At the HSE06 hybrid DFT level, an Al atom (bonded to 3 O at 1.77 to 2.17 Å and 1 C at 1.91 Å; 2.1 Å from the defect's centre; 0.9 Å into the amorphous Al2O3 from the interface at the C face (000-1) of 4H-SiC) at an O vacancy (charge +2; 1.8 Å into the amorphous Al2O3 from the interface at the C face (000-1) of 4H-SiC) in a stack of Al2O3 on (0001)-oriented SiC (4H polytype) (remark: one small model of the interface; includes a wider rearrangement of the stack; atoms move off their sites) shows an intrinsic-atomic-orbital (IAO) charge of Al (ground state) of 1.24 e.